DFT results

According to TASK, Cs2N3I (space group P4/mbm) (on the lattice of Cs2N3Br) (remark: doubtful) has a directionally averaged hole effective mass (harmonic mean) of 1.992 m0.
According to r2SCAN-L, MgCdTe2 (space group Amm2) has a directionally averaged hole effective mass (harmonic mean) of 0.538 m0.